According to r2SCAN+rVV10, a surface N atom (bonded to 2 H and Al, and to Zr of the adsorbate; 0.1 Å above the adsorbate-free surface's top heavy atom; one of 2 alike) beside intact adsorbed ZrCl4 on AlN(101̄0) with one NH₂ adsorbed at each top-layer Al site and one H at each top-layer N site (1.08 nm⁻² coverage) has a bond length N-H of 1.02 Å, a bond length N-Al of 1.88 Å and a bond length N-Zr (to the adsorbate) of 2.37 Å. According to r2SCAN+rVV10, a surface N atom (bonded to H and 2 Si; 0.3 Å below the adsorbate-free surface's top heavy atom) beside reacted iPrOH (split into C3H7O (on Si) and H (on N)) on clean β-Si₃N₄(0001) slab (0.67 nm⁻² coverage) (remark: the surface is metastable, as it has a lower form; other products may be lower) has a bond length N-H of 1.01 Å and a bond length N-Si of 1.71 Å.